According to GW (G0W0 from r2SCAN), GeWO4 (Cc) (start: r²SCAN) has a calculated energy band gap of 2.31 eV.